First-principles data

At the r²SCAN on HSE06 geometries level, Ca replacing Al neighboring an O monovacancy (Ca<sub>Al</sub>–V<sub>O</sub>) in corundum (Al<sub>2</sub>O<sub>3</sub>) (charge 0, spin 1/2, about C1 symmetry, nucleus: Ca with 5 O at 2.09 to 2.44 Å, part of the defect, 3.03 Å from the atom with the most spin) (remark: the isotropic part lacks core polarization) shows a ⁴³Ca Fermi-contact hyperfine constant of -78.6 MHz and an anisotropic ⁴³Ca hyperfine constant b (A∥ = a + 2b) of -7.45 MHz.